Computed values

## Si(100)-(2×1):F with F–Si–Si–F dimers, surface Si atom (bonded to 3 Si, and to O of the adsorbate; 1.5 Å below the adsorbate-free surface's top heavy atom) beside reacted Si(OEt)4 (split into C6H15FO3Si (with F from the slab, with no bond to the surface) and C2H5O (on Si)), coverage = 0.85/nm2
r²SCAN+rVV10 results
remark: other products may be lower
shortest bond length Si-Si: 2.35 Å
longest bond length Si-Si: 2.43 Å
bond length Si-O (to the adsorbate): 1.62 Å